First-principles data

According to r2SCAN meta-GGA, an In atom (bonded to 4 O; 3.32 Å from the defect) at an O vacancy (charge 0; the missing O was bonded to 2 Ga and 1 Zn; nearest metals Ga at 1.6 Å, Zn at 1.6 Å, Ga at 1.7 Å, Zn at 3.1 Å and In at 3.3 Å) in InGaZnO$_4$ (amorphous) (remark: such values missed their lab check, which had only other elements; a learned potential made the glass) has a QCC C_Q for In-115 of 174 MHz and an asymmetry parameter η of the electric field gradient tensor of 0.81.